Computed values

When Ti3Tc2Si3C (space group P6_3/mcm) is calculated with r²SCAN, the ΔEf is -0.8 eV/atom.